| Compound | Symmetry | Case | Theory | Remark | Smallest-magnitude principal value of the ²⁹Si hyperfine tensor [MHz] | Intermediate-magnitude principal value of the ²⁹Si hyperfine tensor [MHz] | ²⁹Si HF tensor principal value Aii (largest in magnitude) [MHz] |
|---|---|---|---|---|---|---|---|
| diamond cubic Si | Fd-3m | substitutional W, charge 0, spin 1, about Td symmetry, nucleus: Si with 4 Si at 2.36 Å, 4.53 Å from the atom with the most spin, mean of 12 alike | HSE06 | the isotropic part lacks core polarization | 0.62 | 1.01 | 1.19 |